We ran r²SCAN+D3(BJ) on HfZrSn$_2$S$_8$ (P2/m) (sheared by +2.25% between the [100] and [010] axes) and found that its strain energy per atom is 1.544 meV per atom and its shearing stress is 0.958 GPa.

We ran MACE-MPA-0 (machine-learned potential) on Fe$_3$Pt$_{12}$Al (P4/mmm) (biaxially strained by +2.25% in the (001) plane, cell otherwise fixed) and found that its strain energy per atom is 22.82 meV per atom and its average in-plane normal stress (+ tensile, − compressive) is 10.14 GPa.

We ran DFT (LDA) on lithium hexahydridoplatinate(IV) (Fm$\bar{3}$m) (+1% [110] uniaxial strain) and found that its strain energy per atom is 0.108 meV per atom and its uniaxial stress (tension positive) is 0.684 GPa.

When Na$_3$Sc$_3$Ga$_2$N$_6$ (P$\bar{6}$) (biaxial ε$_∥$ = +1.6%, (0001) plane) is calculated with DFT-PBEsol, the strain energy per atom is 3.174 meV per atom and the average in-plane normal stress (+ tensile, − compressive) is 2.410 GPa.

When copper aluminum ditelluride (I$\bar{4}$2d) (+1.6% strain along [100], no Poisson relaxation) is calculated with DFT (r2SCAN), the strain energy per atom is 1.634 meV per atom and the uniaxial stress (tension positive) is 1.353 GPa.

When ordered InP$_{0.8}$Sb$_{0.2}$ (I$\bar{4}$m2) (-0.75% [001] uniaxial strain) is calculated with GFN1-xTB (tight binding), the strain energy per atom is 0.208 meV per atom and the uniaxial stress (tension positive) is -0.315 GPa.

We ran DFT (LDA) on φ-AgIn$_2$ (I4/mcm) (+1.5% strain along [001], no Poisson relaxation) (remark: doubtful: the k-mesh, or the interpolation on it, may be too coarse) and found that its strain energy per atom is 1.230 meV per atom and its uniaxial stress (tension positive) is 1.481 GPa.

When SrMoS4 (I41/amd) (+4.5% biaxial strain in the (001) plane, other dimensions held) is calculated with PET-OMat-S+D3(BJ) (machine-learned potential), the strain energy per atom is 19.87 meV per atom and the average in-plane normal stress (+ tensile, − compressive) is 2.119 GPa.